Computed values

r²SCAN+U run on BaF5V [P212121] finished: magnetic moment = 0.00 μB per atom
r2SCAN run on TaNbRhAu [P4mm] finished: interband ε2 (3 eV) = 22, interband ε2 (5 eV) = 12
r2SCAN run on TbDySi2O7 [C2] finished: mean Bader basin volume (Tb) = 14.5 Å³, mean Bader basin volume (Dy) = 14.1 Å³, mean Bader basin volume (Si) = 2.8 Å³, mean Bader basin volume (O) = 15.7 Å³
r2SCAN run on AlInLa2O6 [P21/c] finished: electron density of states mass = 0.66 m_e, effective density of conduction states at 300 K = 1.3e+19 per cm³, distance to the next conduction band = 0.36 eV, hole mass = 2.7 m_e, hole density of states mass = 2.7 m_e, effective density of valence states at 300 K = 1.1e+20 per cm³
r2SCAN run on CoGeHf [P-62m] finished: magnetic moment = 0.00 μB per atom
r2SCAN run on Co2ScSn [P63/mmc], 119Sn Mössbauer spectrum finished: isomer shift against CaSnO3 or SnO2 (Sn) = 1.32 mm/s, quadrupole splitting (Sn) = 0.54 mm/s, field gradient Vzz (Sn) = -6.28 ×10²¹ V/m², field gradient's asymmetry (Sn) = 0.53
r2SCAN run on AlCrPt6 [P4/mmm] finished: states at Fermi level with spin-orbit coupling = 1.03 per eV per atom, cohesive energy with spin-orbit coupling = 5.24 eV/atom
r2SCAN run on Gd6H2C3O [C2/m] finished: nearest neighbours (Gd–C) = 2.45 Å, nearest neighbours (Gd–O) = 2.53 Å, nearest neighbours (Gd–H) = 2.55 Å